formula & space group & theory & result \\
\hline
ReAg$_2$Cl$_7$ & C2/c & r2SCAN+rVV10 & states at Fermi level with spin-orbit coupling 0.30 per eV per atom \\
AuBa$_4$Te$_3$ & Pmmm & r2SCAN+rVV10 & states at Fermi level with spin-orbit coupling 0.51 per eV per atom \\
Zn$_4$IrHf$_5$ & P4/mmm & DFT (r2SCAN) & states at Fermi level with spin-orbit coupling 0.32 per eV per atom; cohesive energy with spin-orbit coupling 4.63 eV/atom \\
Ga$_3$AuLa & I4mm & DFT (r2SCAN) & states at Fermi level with spin-orbit coupling 0.26 per eV per atom \\
La$_4$GeSbS$_2$ & P2/m & r2SCAN+rVV10 & states at Fermi level with spin-orbit coupling 0.30 per eV per atom \\
Ti4PdAu & P4/mmm & DFT (r2SCAN) & states at Fermi level with spin-orbit coupling 0.60 per eV per atom \\
PuAgKSeS$_2$ & P2$_1$/m & r2SCAN+rVV10 & states at Fermi level with spin-orbit coupling 0.35 per eV per atom \\
PbZr$_2$C MAX phase & - & DFT (r2SCAN) & states at Fermi level with spin-orbit coupling 0.41 per eV per atom \\